{"formula": "Co8MoWTa2", "sg": "P3m1", "case": "Sc(Ta) (next to 12 Co, 3 Ta and 1 W), 1-in-6 replacement", "xc": "DFT-r2SCAN", "substitutional energy [eV]": -0.14}
{"formula": "PbMgSSe", "sg": "P-6m2", "xc": "DFT-r2SCAN", "ΔEf [eV/atom]": -1.03}
{"formula": "(111)-oriented L12 InPt3 surface", "case": "4.6 Å thick film", "xc": "r2SCAN+D3(BJ)+SOC", "remark": "doubtful", "DOS near EF (about ±0.2 eV) [states/eV per atom]": 0.951}
{"formula": "V10Mo", "sg": "C2/m", "case": "(001) surface, 16.8 Å film", "xc": "DFT-PBEsol", "computed energy gap [eV]": 0.00}